First-principles data

Within r2SCAN+rVV10, Ba8Bi3PI4 (R-3m) is found to have a per-atom electron population of the occupied P(3p) states of 5.0, a P 3p-band center vs. VBM (occupied states) of -0.79 eV, a per-atom electron population of the occupied I(5p) states of 5.7 and an I 5p-band center vs. VBM (occupied states) of -3.93 eV.
Within r2SCAN+U, CaCoAs2O7 (P21/c) is found to have a per-atom electron population of the occupied O(2p) states of 5.1 and an O 2p-band center vs. VBM (occupied states) of -3.18 eV.
Within DFT (r2SCAN), SrAlSi2 (Pnma) is found to have a per-atom electron population of the occupied Al(3p) states of 2.1, a normalized first moment of the occupied Al 3p projected density of states about E_F of -4.93 eV, a per-atom electron population of the occupied Si(3p) states of 3.2 and a normalized first moment of the occupied Si 3p projected density of states about E_F of -3.39 eV.
CaCo2SbN (Cmcm) was studied in DFT (r2SCAN), where its per-atom electron population of the occupied Co(3d) states equals 7.8, its normalized first moment of the occupied Co 3d projected density of states about E_F equals -2.26 eV, its per-atom electron population of the occupied Sb(5s) states equals 1.6, its normalized first moment of the occupied Sb 5s projected density of states about E_F equals -10.44 eV, its per-atom electron population of the occupied Sb(5p) states equals 3.9 and its normalized first moment of the occupied Sb 5p projected density of states about E_F equals -3.90 eV.
BaCuTe2Se4 (I-42m) was studied in r2SCAN+rVV10, where its per-atom electron population of the occupied Ba(5p) states equals 6.0, its normalized first moment of the occupied Ba 5p projected density of states about E_F equals -13.16 eV, its per-atom electron population of the occupied Cu(3d) states equals 9.7, its normalized first moment of the occupied Cu 3d projected density of states about E_F equals -2.09 eV, its per-atom electron population of the occupied Te(5s) states equals 1.9 and its normalized first moment of the occupied Te 5s projected density of states about E_F equals -11.32 eV.
Within r2SCAN+rVV10, Rb3La2AcTe6 (C2/m) is found to have a per-atom electron population of the occupied Ac(5f) states of 0.4, an Ac 5f-band center vs. VBM (occupied states) of -1.91 eV, a per-atom electron population of the occupied Te(5s) states of 1.7, a Te 5s-band center vs. VBM (occupied states) of -9.46 eV, a per-atom electron population of the occupied Te(5p) states of 4.8 and a Te 5p-band center vs. VBM (occupied states) of -1.12 eV.
C28H24N2O2S (C2) was studied in r2SCAN+rVV10, where its per-atom electron population of the occupied C(2p) states equals 2.8, its C 2p-band center vs. VBM (occupied states) equals -4.74 eV, its per-atom electron population of the occupied H(1s) states equals 0.7, its H 1s-band center vs. VBM (occupied states) equals -5.68 eV, its per-atom electron population of the occupied O(2p) states equals 4.6 and its O 2p-band center vs. VBM (occupied states) equals -3.08 eV.
Within r2SCAN+rVV10, C8H8Ag2N6O7S (Cc) is found to have a per-atom electron population of the occupied Ag(4d) states of 9.8, an Ag 4d-band center vs. VBM (occupied states) of -1.65 eV, a per-atom electron population of the occupied C(2p) states of 2.4, a C 2p-band center vs. VBM (occupied states) of -5.79 eV, a per-atom electron population of the occupied O(2p) states of 4.6 and an O 2p-band center vs. VBM (occupied states) of -3.85 eV.
MgZrF6 (Fm-3m) was studied in DFT (r2SCAN), where its per-atom electron population of the occupied Zr(4d) states equals 1.5, its Zr 4d-band center vs. VBM (occupied states) equals -2.29 eV, its per-atom electron population of the occupied F(2p) states equals 5.6 and its F 2p-band center vs. VBM (occupied states) equals -1.29 eV.
Within r2SCAN+rVV10, BaTeSe (Imm2) is found to have a per-atom electron population of the occupied Se(4p) states of 5.0 and a normalized first moment of the occupied Se 4p projected density of states about E_F of -2.59 eV.
C13H13AgN4O4S (P-1) was studied in r2SCAN+rVV10, where its per-atom electron population of the occupied N(2p) states equals 3.1, its N 2p-band center vs. VBM (occupied states) equals -6.05 eV, its per-atom electron population of the occupied H(1s) states equals 0.6, its H 1s-band center vs. VBM (occupied states) equals -6.30 eV, its per-atom electron population of the occupied S(3p) states equals 3.8 and its S 3p-band center vs. VBM (occupied states) equals -3.67 eV.
SrPt2Ga2 (I4/mmm) was studied in DFT (r2SCAN), where its per-atom electron population of the occupied Pt(5d) states equals 9.1, its normalized first moment of the occupied Pt 5d projected density of states about E_F equals -3.48 eV, its per-atom electron population of the occupied Ga(4s) states equals 1.3, its normalized first moment of the occupied Ga 4s projected density of states about E_F equals -6.63 eV, its per-atom electron population of the occupied Ga(4p) states equals 2.2 and its normalized first moment of the occupied Ga 4p projected density of states about E_F equals -3.66 eV.
Within DFT (r2SCAN), ZrAuAl (P63mc) is found to have a per-atom electron population of the occupied Zr(4d) states of 3.1, a normalized first moment of the occupied Zr 4d projected density of states about E_F of -2.40 eV, a per-atom electron population of the occupied Au(5d) states of 9.5, a normalized first moment of the occupied Au 5d projected density of states about E_F of -5.79 eV, a per-atom electron population of the occupied Al(3p) states of 2.6 and a normalized first moment of the occupied Al 3p projected density of states about E_F of -3.01 eV.
Ca4Al3CrSiBO14 (P1) was studied in r2SCAN+U, where its per-atom electron population of the occupied B(2p) states equals 1.0, its B 2p-band center vs. VBM (occupied states) equals -5.48 eV, its per-atom electron population of the occupied O(2p) states equals 5.2 and its O 2p-band center vs. VBM (occupied states) equals -3.55 eV.
Within DFT (r2SCAN), WB2 (Pmmn) is found to have a per-atom electron population of the occupied W(5d) states of 4.8, a normalized first moment of the occupied W 5d projected density of states about E_F of -3.62 eV, a per-atom electron population of the occupied B(2p) states of 2.4 and a normalized first moment of the occupied B 2p projected density of states about E_F of -4.74 eV.
C32H26N2O4 (P-1) was studied in r2SCAN+rVV10, where its per-atom electron population of the occupied C(2p) states equals 2.7, its C 2p-band center vs. VBM (occupied states) equals -5.34 eV, its per-atom electron population of the occupied H(1s) states equals 0.7, its H 1s-band center vs. VBM (occupied states) equals -5.46 eV, its per-atom electron population of the occupied O(2p) states equals 4.6 and its O 2p-band center vs. VBM (occupied states) equals -3.65 eV.
Within DFT (r2SCAN), CaRuIrC2 (I-4m2) is found to have a per-atom electron population of the occupied Ru(4d) states of 6.9, a normalized first moment of the occupied Ru 4d projected density of states about E_F of -3.37 eV, a per-atom electron population of the occupied Ir(5d) states of 7.4, a normalized first moment of the occupied Ir 5d projected density of states about E_F of -4.16 eV, a per-atom electron population of the occupied C(2p) states of 3.3 and a normalized first moment of the occupied C 2p projected density of states about E_F of -5.02 eV.
Ca2Pt4CuSn3 (P-4m2) was studied in DFT (r2SCAN), where its per-atom electron population of the occupied Pt(5d) states equals 9.2, its normalized first moment of the occupied Pt 5d projected density of states about E_F equals -3.61 eV, its per-atom electron population of the occupied Cu(3d) states equals 9.8, its normalized first moment of the occupied Cu 3d projected density of states about E_F equals -2.58 eV, its per-atom electron population of the occupied Sn(5s) states equals 1.5 and its normalized first moment of the occupied Sn 5s projected density of states about E_F equals -8.09 eV.
Ag2SbSe3 (Cmc21) was studied in r2SCAN+rVV10, where its per-atom electron population of the occupied Ag(4d) states equals 9.8, its normalized first moment of the occupied Ag 4d projected density of states about E_F equals -3.64 eV, its per-atom electron population of the occupied Sb(5s) states equals 1.8, its normalized first moment of the occupied Sb 5s projected density of states about E_F equals -9.08 eV, its per-atom electron population of the occupied Sb(5p) states equals 2.6 and its per-atom electron population of the occupied Se(4p) states equals 4.6.
Y2NiIrSi4 (Amm2) was studied in DFT (r2SCAN), where its per-atom electron population of the occupied Si(3p) states equals 2.9 and its normalized first moment of the occupied Si 3p projected density of states about E_F equals -3.88 eV.
RbTl2SbO4 (Cm) was studied in DFT (r2SCAN), where its per-atom electron population of the occupied Rb(4p) states equals 5.9, its Rb 4p-band center vs. VBM (occupied states) equals -9.52 eV, its per-atom electron population of the occupied Tl(6s) states equals 1.7, its Tl 6s-band center vs. VBM (occupied states) equals -3.13 eV, its per-atom electron population of the occupied Tl(6p) states equals 0.7 and its Tl 6p-band center vs. VBM (occupied states) equals -2.24 eV.
Within r2SCAN+rVV10, Tl3LaSm2Te6 (C2/m) is found to have a per-atom electron population of the occupied Tl(6s) states of 1.9, a Tl 6s-band center vs. VBM (occupied states) of -5.20 eV, a per-atom electron population of the occupied Tl(6p) states of 1.0, a per-atom electron population of the occupied La(5d) states of 1.8, a per-atom electron population of the occupied La(4f) states of 0.2 and a La 4f-band center vs. VBM (occupied states) of -1.76 eV.
Y4GaAsS2 (P2/m) was studied in DFT (r2SCAN), where its per-atom electron population of the occupied Y(4d) states equals 2.0, its per-atom electron population of the occupied Ga(4s) states equals 1.2, its normalized first moment of the occupied Ga 4s projected density of states about E_F equals -5.97 eV, its per-atom electron population of the occupied Ga(4p) states equals 2.4, its normalized first moment of the occupied Ga 4p projected density of states about E_F equals -1.08 eV and its per-atom electron population of the occupied As(4s) states equals 1.5.
Eu2Tl3In (P3m1) was studied in DFT (r2SCAN), where its per-atom electron population of the occupied Eu(5d) states equals 1.5, its normalized first moment of the occupied Eu 5d projected density of states about E_F equals -3.04 eV, its per-atom electron population of the occupied Eu(4f) states equals 6.9, its normalized first moment of the occupied Eu 4f projected density of states about E_F equals -0.49 eV, its per-atom electron population of the occupied Tl(6s) states equals 1.2 and its normalized first moment of the occupied Tl 6s projected density of states about E_F equals -7.01 eV.